Simulation summary

## bare Cu(100), ordered monolayer of the carboxylic acid C11H5F17O2 (R-COOH → RCOO* + ½ H2, R = 1H,1H,2H,2H-perfluorodecyl)
r²SCAN+rVV10 on rev-vdW-DF2 geometries results
remark: this kind of calculation missed its lab check
packing density with the lowest energy per molecule (out of 2.25, 2.63 and 3.16): 2.25 molecules/nm²